DFT results

Within r²SCAN, BN (#42) (at a pressure of 1 GPa) is found to have a mh* (harmonic average over directions) of 0.931 m₀.
Within MS2, ScGaAl2N4 (P4mm) is found to have a mh* (harmonic average over directions) of 0.358 m₀.
Within GGA-PBEsol, B₄SbP₃ (#215) is found to have a mh* (harmonic average over directions) of 0.298 m₀, a highest zone-center phonon frequency of the computed cell of 787.8 cm⁻¹ and an energy relative to the composition-weighted average of BP and BSb in their F4̄3m forms of 115.0 meV/atom.
2H-AlN (-2.25% biaxial strain in (0001), no Poisson relaxation) was studied in LDA, where its mh* (harmonic average over directions) equals 0.822 m₀, its strain energy Es equals 19.62 meV/atom and its half-trace of the in-plane stress tensor (compression negative) equals -13.49 GPa.
wurtzite SiGe (P63mc) was studied in GGA-PBEsol, where its mh* (harmonic average over directions) equals 0.171 m₀, its GH equals 57.15 GPa, its aggregate Young's modulus Y (VRH) equals 138.9 GPa, its c11 equals 167.2 GPa and its c12 equals 45.03 GPa.
As measured, unstrained CdS (P63mc) has a hole mass of 0.8 m_e (300 K). CdS (#186) (fixed CdSe cell) was studied in GGA-PBEsol, where its mh* (harmonic average over directions) equals 0.292 m₀.
Within GGA-PBE, CsAu (#221) (under uniaxial strain of -2.4% in the [001] direction) is found to have a mh* (harmonic average over directions) of 0.145 m₀.
GeSi₃ (#156) (under uniaxial strain of -1% in the [0001] direction) was studied in GFN1-xTB (tight binding), where its mh* (harmonic average over directions) equals 0.317 m₀, its strain energy Es equals 1.041 meV/atom and its σ_uniaxial (tensile > 0) equals -1.480 GPa.
antifluorite Li₂O (at a pressure of 5 GPa) was studied in LDA, where its mh* (harmonic average over directions) equals 1.349 m₀.
When unstrained ZnO (P63mc) is measured, the hole mass is 0.59 m_e (overall value). Within GLLB-SC, zincite (ZnO) (+0.8% (0001) biaxial strain) is found to have a mh* (harmonic average over directions) of 0.707 m₀.
Sc₂AlN₃ (#139) (under uniaxial strain of +1.5% in the [001] direction) was studied in TASK, where its mh* (harmonic average over directions) equals 0.311 m₀.
Within PW91, antifluorite Rb₂Se (#225) (remark: doubtful) is found to have a mh* (harmonic average over directions) of 3.528 m₀.
As measured, unstrained SiC (3C, F-43m) has a hole mass of 0.45 m_e. β-SiC (under uniaxial strain of -1.2% in the [110] direction) was studied in GGA-PBEsol, where its mh* (harmonic average over directions) equals 0.498 m₀, its strain energy Es equals 2.416 meV/atom and its σ_uniaxial (tensile > 0) equals -5.628 GPa.
soda niter (NaNO₃) (at a pressure of 2.5 GPa) was studied in r²SCAN (remark: doubtful), where its mh* (harmonic average over directions) equals 6.522 m₀.
ZnSiN₂ (#166) (-0.8% (0001) biaxial strain) was studied in LDA, where its mh* (harmonic average over directions) equals 0.658 m₀.
Within LAK, YGaN2 (P-4m2) is found to have a mh* (harmonic average over directions) of 1.503 m₀, a GH of 38.14 GPa, an aggregate Young's modulus Y (VRH) of 104.5 GPa, a c11 of 216.0 GPa and a c12 of 56.97 GPa.